Computed values

| Compound | System | Method | Remark | Final-state energy EFS measured from the neutral passivated site and gas-phase H2 at infinite separation [eV] |
|---|---|---|---|---|
| (Si2Ga)≡N• dangling bond near the Si3N4/polar Al0.25Ga0.75N interfaces | 1.1 Å into the amorphous Si3N4 from interface 1, the metal face, (0001), of Al0.25Ga0.75N against Si3N4, total charge 0, reaction: N-H + H′2 → N-H′ + HH′ | r²SCAN | one path at one site in one model; an end point may not be fully relaxed; not checked against measurements | 1.74 |